Computed values

## LiCuIn2Te3Se (Cm)
DFT-r2SCAN results
directional harmonic mean hole mass ⟨1/mh*⟩⁻¹: 0.294 m_0
maximum zone-centre phonon frequency ω_max of the modelled cell: 347.6 cm⁻¹
energy relative to the composition-weighted average of LiCuIn2Te4 and LiCuIn2Se4 in their I-42m forms: 7.106 meV atom⁻¹

## FeRhCoSi (F-43m, no. 216), -2% uniaxial strain along [001]
r2SCAN+rVV10 results
density of states N(E) averaged over approximately EF ± 0.2 eV: 0.635 states/eV per atom
average Fermi velocity: 3.648 10⁵ m/s
near-EF spin polarization: -51.37 %
largest atomic spin magnetic moment: 3.245 μB
E_strain: 2.083 meV atom⁻¹
uniaxial tensile stress (negative in compression): -3.042 GPa

## Ti2TaBi (P4/mmm, no. 123)
DFT-r2SCAN results
compression modulus: 131 GPa

## NaAlAsH (P63mc, no. 186)
DFT-r2SCAN results
frequency of the lowest Γ-point optical mode (negative values denote imaginary frequencies): 60.07 cm⁻¹

## Ga3BN2P2 (P-4m2, no. 115)
DFT-PBEsol results
remark: doubtful: the gap is so narrow that the bands may be inverted
electron effective mass: 0.13 m_0

## Sn2PbSi5 (P-42m), -0.75% uniaxial strain along [001]
DFT-PBEsol results
average volume per atom: 25.5 Å^3/atom

## SiGeC3 (Cm)
DFT-r2SCAN results
formation energy per atom: 0.78 eV per atom

## Li2HgSnSeTe3 (Cm)
DFT (LDA) results
average volume per atom: 29.2 Å^3/atom

## Ti2ZrC (C2/m)
optB88-vdW results
remark: doubtful: it includes the strain energy of another functional's geometry
formation energy per atom: -0.51 eV per atom

## MgYCu4 (F-43m, no. 216)
r2SCAN+SOC results
density of states N(E) averaged over approximately EF ± 0.2 eV: 0.418 states/eV per atom

## Fe2SnPb (Imm2, no. 44)
BEEF-vdW results
magnetic moment: 1.13 μB/atom

## CsIn2ClBr2 (I4/mmm)
GW (G₀W₀@r2SCAN) results
calculated lowest direct bandgap: 3.525 eV

## HgZn4S5 (I-4), +1.6% biaxial strain in the (001) plane
HLE17 results
calculated band gap: 2.35 eV

## Na2La4Ta2S11O (P1, no. 1)
DFT-PBEsol results
average volume per atom: 21.9 Å^3/atom

## Zr4Ta4AgAu3 (I4mm, no. 107)
r2SCAN+D3(BJ)-ATM results
average volume per atom: 19.0 Å^3/atom

## Ge3S5Se (Cm, no. 8)
HSE06+D3(BJ) results
average volume per atom: 19.2 Å^3/atom